- amorphous In-Ga-Zn-O (In:Ga:Zn = 2:3:1), O atom (bonded to 2 In and 2 Ga; 3.65 Å from the defect) at an O vacancy holding two H (charge +2; as one H on metal and a hydroxyl; the missing O was bonded to 1 In and 2 Ga; nearest metals Ga at 1.8 Å, In at 2.2 Å, Ga at 2.5 Å, Ga at 3.4 Å and Ga at 3.8 Å): DFT-r2SCAN (remark: such values missed their lab check; a learned potential made the glass; the sign means little, as η is near 1) quadrupole coupling C_Q of ¹⁷O 2.52 MHz, field-gradient asymmetry η 0.91
- orthorhombic RhSi in Pnma, C interstitial defect, another low-energy site, C coordinated by 3 Si and 2 Rh, 1.43 Å from the closest ideal Rh lattice site: DFT-r2SCAN shortest C-Si distance 1.85 Å, shortest C-Rh distance 1.91 Å
- SnSSe/SnSe2 van der Waals bilayer in AbC CbA stacking, upper SnSSe layer with Se facing SnSe2, S facing vacuum and Sn in between, stacking sequence read from the bottom up, capital letters denote anions, lattice-matched by strain: DFT (LDA) (remark: not checked against measurements) energy relative to AbC AcB stacking 109.13 meV per unit cell, interlayer spacing between the facing atomic planes 3.743 Å, electrostatic potential step (vacuum above minus below) -280.9 mV
- (100)-oriented Si0.5Ge0.5 with a bare surface (tilted dimers, p(2×2) superstructure), C atom (bonded to 2 C and N) of intact adsorbed aniline, at a coverage of 0.82/nm²: PBEsol ΔSCF on r2SCAN+rVV10 geometries (remark: not checked against measurements; one random arrangement of the alloy; less sure, as electrons probably drifted into a level that the hole pulls down) core-level C 1s binding-energy shift (relative to C bonded to N and 2 C in gaseous aniline) -0.09 eV
- cubic Mo3Si in Pm-3n, Ag substituting for Mo: DFT-r2SCAN (remark: not checked against measurements) solution energy (against bulk Ag and bulk Mo) 3.19 eV
- reaction CoCp(CO)2* → Co(cyclo[CCHCHCHCH])(CO)2* + H* on Co/Si-terminated CoSi(100) precovered with 14.1 Si per nm², surface cell area 1.56 nm²: rev-vdW-DF2 (remark: the barrier may be too high, as the path starts above the reactants' lowest state; the surface itself rearranges) C-H distance in the transition state (breaking bond) 1.46 Å, magnitude of the transition state's imaginary frequency (rigid slab) 856 cm-1, net Bader charge on the adsorbate in the transition state -0.81 e, zero-point correction to the forward barrier -0.16 eV
- cubic Sc2O3, Fe substituting for Sc, 8a site, CN = 6 (O), d_avg = 2.12 Å: DFT-HSE06 (remark: this method missed its lab check) lowest stable charge -1 e
- m-HfO2, Sc substituting for Hf adjacent to W substituting for Hf, charge state +1: DFT-r2SCAN (remark: such values missed their lab check, which had only other elements) initial-state Hf 4f binding-energy shift from the perfect crystal (one atom 3.3 Å from the defect's centre) 0.36 eV, initial-state Hf 4f binding-energy shift from the perfect crystal (mean over 2 atoms 4.4 Å from the defect's centre) 0.08 eV
- the gas-phase ligand exchange VOCl3 + SiH(CH3)3 → VH(O)Cl2 + SiCl(CH3)3: transition-state theory with Eckart tunneling on r2SCAN-D4//ωB97X-D3(BJ) (remark: not checked against measurements) log10 of the rate constant in cm³ molecule⁻¹ s⁻¹ (100 °C, high-pressure limit) -25.3, log10 of the rate constant in cm³ molecule⁻¹ s⁻¹ (200 °C, high-pressure limit) -23.1, log10 of the rate constant in cm³ molecule⁻¹ s⁻¹ (300 °C, high-pressure limit) -21.7, log10 of the rate constant in cm³ molecule⁻¹ s⁻¹ (400 °C, high-pressure limit) -20.6
- monoclinic ZrO2 in P21/c, S on O's site, charge 0, at a 3-fold site of O, C1 symmetry: HSE06 at r2SCAN's lattice mean distance from S to 2 Zr neighbours (for the defect's S) 2.399 Å
- reaction Co(tmeda)Cl2(g) + H2O2(g) → Co(s) + tmeda(g) + O2(g) + 2 HCl(g), tmeda: tetramethylethylenediamine: optB88-vdW//rev-vdW-DF2 (remark: this method missed its lab check, putting depositions too far uphill) electronic reaction energy 2.26 eV, reaction free energy with each gas at 1 bar (200 °C) 0.68 eV, reaction free energy with each gas at 1 bar (300 °C) 0.42 eV, reaction free energy with each gas at 1 bar (400 °C) 0.15 eV
- In_Si point defect close to the interface of amorphous SiO2 on amorphous InGaZnO4, a-SiO2 side, 5.5 Å from interface 1, site with 4 O nearest neighbors: HISS (remark: one site in one model; shallow levels aren't counted) stable charge with the Fermi level at the VBM of amorphous InGaZnO4 1 e, stable charge with the Fermi level at the CBM of amorphous InGaZnO4 -1 e
- reaction MoCp2Cl2* → Mo(cyclo[CCHCHCHCH])CpCl2* + H* on Mo(110) precovered with 1.7 (Cp) per nm², surface cell area 1.75 nm²: optB88-vdW//rev-vdW-DF2 (remark: the same calculation in rev-vdW-DF2 missed its lab check on clean surfaces' barriers; the barrier may be too low, as DFT didn't follow the whole path) energy of the transition state less that on the clean surface, both relative to the gas 0.15 eV
- reaction ZrCl4(g) + 3 Al(CH3)3(g) → ZrAl3(s) + 5/2 C2H6(g) + 4 CH3Cl(g): optB88-vdW//rev-vdW-DF2 (remark: this method missed its lab check, putting depositions too far uphill) electronic reaction energy 3.42 eV, reaction free energy with each gas at 1 bar (200 °C) 3.22 eV, reaction free energy with each gas at 1 bar (300 °C) 3.12 eV, reaction free energy with each gas at 1 bar (400 °C) 3.04 eV
- amorphous GaZnO_x (Ga/Zn = 1/2), O atom (bonded to 2 Ga and 1 Zn; 2.76 Å from the defect) at interstitial H (charge -1; as a hydroxyl; nearest metals Ga at 2.4 Å, Ga at 2.6 Å, Zn at 2.6 Å, Zn at 2.8 Å and Zn at 3.0 Å): DFT-r2SCAN (remark: not checked against measurements; a learned potential made the glass; metals trap two of the electrons, and in HSE06 such forms are almost never as stable as charge +1; without the cell's charged background, about 0.2 eV higher per unit of positive charge; with the core hole its sign may differ) initial-state O 1s binding-energy shift (relative to its element's mean in the defect-free film) -0.21 eV, initial-state O 1s binding-energy shift (relative to the same atom without the defect) -0.15 eV
- Ge(111):Cl (1 ML Cl on the top Ge atoms) after adsorption of 14.4 O per nm², 1.25 nm² surface cell: rev-vdW-DF2//r2SCAN+rVV10 (remark: a rebuilt layer, which a real surface needn't reach; r2SCAN+rVV10 missed its lab check on level shifts) shift of the vacuum level from the unmodified surface (against the potential deep in the slab) -0.10 eV
- bare (111)-oriented rhodium surface, surface Rh atom (bonded to 9 Rh, and to 2 C of the adsorbate; 0.2 Å above the adsorbate-free surface's top heavy atom) beside intact adsorbed RuCp2, at a coverage of 1.01/nm²: r2SCAN+rVV10 (remark: partly dissociated, with a bond stretched by over 18%; at best metastable, as a reacted form is lower) shortest bond length Rh-Rh 2.67 Å, longest bond length Rh-Rh 2.81 Å, shortest bond length Rh-C (to the adsorbate) 2.15 Å, longest bond length Rh-C (to the adsorbate) 2.23 Å
- cubic Pt in Fm-3m, freestanding 1.13 nm (111) film, 5 layers of atoms, upper face decorated with ordered chlorine adatoms at an areal density of 7.5 nm⁻²: r2SCAN on rescaled PBEsol geometries (remark: this method missed its lab check on elements' work functions) work function (mean of the top and bottom faces) 5.91 eV
- NbN in Fm-3m, under a constant hydrostatic pressure of 4 GPa: RPBE (remark: in r2SCAN the structure is unstable, or nearly so, even before it's strained) lattice constant a 4.422 Å; vs experiment: NbN (fcc, Fm-3m) at ambient pressure: a = 4.388 Å
- pristine anatase TiO2(101), surface Ti atom (bonded to 5 O, and to As of the adsorbate; 0.8 Å below the adsorbate-free surface's top heavy atom) beside intact adsorbed AsH3, at a coverage of 0.86/nm²: r2SCAN+rVV10 shortest bond length Ti-O 1.82 Å, longest bond length Ti-O 2.03 Å, bond length Ti-As (to the adsorbate) 2.90 Å
- bixbyite In2O3 in Ia-3, As substituting for O, total spin moment of 1 μB in the +2 charge state and 0 μB in the +1 charge state: DFT-HSE06 (remark: it has rearranged away from the named sites; one charge is never the lowest (negative U); such energies were too low in their lab check) vertical emission energy if radiative (electron capture at charge +2) 0.29 eV, vertical photoionization energy (electron release from charge +1) 1.85 eV
- Ge dangling bond with mixed back-bonding (two Si, one Ge) near SiO2-covered relaxed Si0.75Ge0.25(001), 1.4 Å into the Si0.75Ge0.25 from interface 1, total charge +1, reaction: Ge-H + H in a bond of the channel → bare Ge + H2: DFT-HSE06 (remark: one path at one site in one model; the reactants have a lower arrangement; this method missed its lab check) forward barrier 0.77 eV, reaction energy (final less initial state) -0.05 eV
- Ga-adatom-stabilized clean GaN(0001)-(2×2) surface, reaction AsH3(g) → AsH2* + H* (dissociative adsorption; AsH2 goes to the Ga rest atom and H to the Ga adatom) at an adatom and the nearest rest atom (bare Ga and bare Ga), 1.05 nm² surface cell: HSE06-D3(BJ)//r2SCAN+rVV10 (remark: not checked against measurements) adsorption energy before reaction (negative if bound) -1.29 eV, reaction energy (from the separated reactants to the product) -2.03 eV
- zincblende InP, P-vacancy-assisted migration of P-site As, path: the lowest for long-range travel, charge -1: DD-r2SCAN migration barrier 2.27 eV
- amorphous In-Ga-Zn oxide (In:Ga:Zn = 5:1:6), O atom (neighbours Zn at 1.91 Å (which has 4 O), Zn at 2.06 Å (4 O), Zn at 2.07 Å (4 O), In at 2.14 Å (2 O); 3.1 Å from the defect) at an O vacancy holding one H (charge 0; as H on metal; the missing O was bonded to 2 In and 2 Zn; nearest metals In at 1.6 Å, In at 2.1 Å, Zn at 2.3 Å, Zn at 3.1 Å and Zn at 3.5 Å): LAK on r2SCAN geometries (remark: a learned potential made the glass; it may ionize in a larger cell; this form is never the stable one in HSE06) net s spin on the atom (in its PAW sphere) 0.005 electrons, net p spin on the atom (in its PAW sphere) 0.056 electrons
- lutetium-doped HfO2 in the polar Pca2_1 phase, Lu on 6.25% of cation sites with compensating V_O on 1.56% of O sites, (111) film with ε_xx = ε_yy = 0% in the film plane, one Hf30Lu2O63 SQS supercell, homogeneous reversal, former spacer layers carrying the polarization afterwards and former polar layers acting as spacers: DFT-PBEsol (remark: the same calculation in r2SCAN+rVV10 missed its lab check; real films switch at far lower fields) intrinsic coercive field from the path's steepest slope (forward) 14.4 MV/cm, intrinsic coercive field from the path's steepest slope (backward) 12.5 MV/cm
- V_As defect in the interface region of Al2O3 on In0.5Ga0.5As(110), 7.1 Å into the In0.5Ga0.5As from interface 1, the upper (110) face of In0.5Ga0.5As against Al2O3, site bonded to 2 Ga + 2 In: HISS (remark: one site in one model; includes a wider rearrangement of the stack; the same calculation in HSE06 missed its lab check) effective correlation energy U (charge -1) 0.62 eV, effective correlation energy U (charge -2) -0.13 eV
- reaction Ge(GeH3)(OH)2-GeH3 + OH⁻ (Ge-Ge cleavage, aqueous, Ge cluster model), plus 6 explicit H2O, etchant conc. 1 M, proceeding associatively: ωB97M-V/C-PCM//B3LYP-D4 (remark: this method missed its lab check; the change with temperature is unreliable; ωB97M-V's barriers for Ge and SiGe are far above those from measured etch rates) log10 of the Eyring rate per bond in s⁻¹ (80 °C, 1 mol/L of etchant) 3.3
- Sb-site-doped InSb (F-43m) with 4.5×10²⁰ Sn atoms per cm³ (3.12% of that sublattice), periodic impurity array (q = 0), undoped r2SCAN+rVV10 latt. params., w/o SOC: HSE06 on r2SCAN geometries (remark: this method missed its lab check) theoretical change in the band gap (undoped host with as many holes in jellium) -0.012 eV, rise of the absorption edge (undoped host with as many holes in jellium) 0.392 eV, optical effective mass (undoped host with as many holes in jellium) 0.369 m_e, unscreened plasma energy (undoped host with as many holes in jellium) 1.30 eV
- inward H diffusion at Al-terminated θ-CuAl2(001), H at 1.4 at./nm², from its strongest binding site on the surface to its strongest within 2.15 Å below it, uncorrected for tunneling: rev-vdW-DF2 + harmonic transition-state theory (remark: not checked against measurements) log10 of the rate constant in s⁻¹ (200 °C) 4.2, log10 of the rate constant in s⁻¹ (300 °C) 5.7, log10 of the rate constant in s⁻¹ (400 °C) 6.8
- bare rutile SnO2(110), ordered monolayer of the thiol C11H25NS (R-SH → RS* + H*, R = 11-aminoundecyl, H* on a surface anion), 4.66 molecules/nm², 2 per cell: BEEF-vdW on rev-vdW-DF2 geometries (remark: this kind of calculation missed its lab check; sensitive to the slab's thickness; such changes were mostly too negative; may be far off, as the layer closes the slab's gap) change in work function on coating (the step in the vacuum level, with no band bending) -2.61 eV
- wurtzite AlN in P63mc, Zn substituting for Al adjacent to an Al-site vacancy, total spin moment of 3 μB in the -1 charge state and 2 μB in the -2 charge state: DFT-HSE06 (remark: the spin is unsure; the pair isn't bound at some charges) transition level above valence band (-1/-2) 2.27 eV, transition level below conduction band (-1/-2) 3.32 eV